CaAl2Bi2 (P63/mmc) (on the lattice of CaIn2Bi2) was studied in DFT-LDA, where its calculated band gap equals 0.00 eV.
Within HSE12, Zn5HgSe3Te3 (P3m1, trigonal) (at a pressure of 1 GPa) is found to have a calculated band gap of 1.56 eV.
La2YScGa4 (P4/mmm, tetragonal) was studied in DFT-LDA, where its calculated band gap equals 0.00 eV.
MgCd3SeTe3 (P3m1) was studied in LDA (VWN), where its calculated band gap equals 0.36 eV.